Computed values

Crystal & Functional & d_min (film–substrate) [Å] & Interface dipole [eV] \\
\hline
fcc Ag(100)/cubic GeTe(100) interface & r2SCAN+rVV10 & 2.78 & 0.0733 \\
tetragonal Hf₃Te₂(001)/fergusonite PrNbO₄(110) interface & r2SCAN+rVV10 & 3.08 & 0.160 \\
rock-salt PaAs(100)/rhombohedral RbPrSe₂(101̄4) interface & r2SCAN+rVV10 & 3.07 & 0.489 \\
tetragonal MoO₂(001)/cubic Li₂S(111) interface & r2SCAN+rVV10 & 1.82 & 1.30 \\